{"formula": "FeTi2VO7", "sg": "P-1, no. 2", "case": "double counting: following, kelvin: 600", "xc": "PBEsol+DMFT at 600 K", "relative spectral weight of the magnetic ions at the poorer edge of that gap [%]": 69}
{"formula": "AlCrSbO6", "sg": "P4_2nm, no. 102", "case": "double counting: following, kelvin: 600", "xc": "PBEsol+DMFT at 600 K", "relative spectral weight of the magnetic ions at the poorer edge of that gap [%]": 73}
{"formula": "LiMn3CrO8", "sg": "R3m", "xc": "PBEsol+DMFT at 600 K", "relative spectral weight of the magnetic ions at the poorer edge of that gap [%]": 39}
{"formula": "MgVSi2O6", "sg": "C2/c, no. 15", "xc": "PBEsol+DMFT at 600 K", "relative spectral weight of the magnetic ions at the poorer edge of that gap [%]": 10}
{"formula": "MnVO3", "sg": "Pna2_1, no. 33", "case": "double counting: following, kelvin: 600", "xc": "PBEsol+DMFT at 600 K", "relative spectral weight of the magnetic ions at the poorer edge of that gap [%]": 0.0}
{"formula": "Cs2FeO3", "sg": "Cmcm, no. 63", "case": "double counting: following, kelvin: 600", "xc": "PBEsol+DMFT at 600 K", "relative spectral weight of the magnetic ions at the poorer edge of that gap [%]": 0.0}
{"formula": "CuAc2O4", "sg": "I4/mmm, no. 139", "case": "double counting: following, kelvin: 600", "xc": "PBEsol+DMFT at 600 K", "relative spectral weight of the magnetic ions at the poorer edge of that gap [%]": 61}
{"formula": "Sr2CrMn2As2O2", "sg": "I4/mmm, no. 139", "case": "double counting: following, kelvin: 600", "xc": "PBEsol+DMFT at 600 K", "relative spectral weight of the magnetic ions at the poorer edge of that gap [%]": 4}
{"formula": "Li2NiAlO4", "sg": "P2/c, no. 13", "case": "double counting: following, kelvin: 600", "xc": "PBEsol+DMFT at 600 K", "relative spectral weight of the magnetic ions at the poorer edge of that gap [%]": 44}
{"formula": "BaFe2O4", "sg": "Cmc21", "xc": "PBEsol+DMFT at 600 K", "relative spectral weight of the magnetic ions at the poorer edge of that gap [%]": 39}
{"formula": "Na2CoS2", "sg": "Ibam", "xc": "PBEsol+DMFT at 600 K", "relative spectral weight of the magnetic ions at the poorer edge of that gap [%]": 73}
{"formula": "Li3Ni2RuO6", "sg": "C2/m, no. 12", "case": "double counting: following, kelvin: 600", "xc": "PBEsol+DMFT at 600 K", "relative spectral weight of the magnetic ions at the poorer edge of that gap [%]": 56}
{"formula": "HgCr2Se4", "sg": "Fd-3m", "case": "double counting: following, kelvin: 600", "xc": "PBEsol+DMFT at 600 K", "relative spectral weight of the magnetic ions at the poorer edge of that gap [%]": 40}
{"formula": "CaMnO3", "sg": "Pnma", "case": "double counting: following, kelvin: 600", "xc": "PBEsol+DMFT at 600 K", "relative spectral weight of the magnetic ions at the poorer edge of that gap [%]": 59}
{"formula": "MgMnTe2", "sg": "P-3m1, no. 164", "case": "double counting: following, kelvin: 600", "xc": "PBEsol+DMFT at 600 K", "relative spectral weight of the magnetic ions at the poorer edge of that gap [%]": 2}
{"formula": "Sr4Fe3ZrO12", "sg": "R-3, no. 148", "xc": "PBEsol+DMFT at 600 K", "relative spectral weight of the magnetic ions at the poorer edge of that gap [%]": 0.0}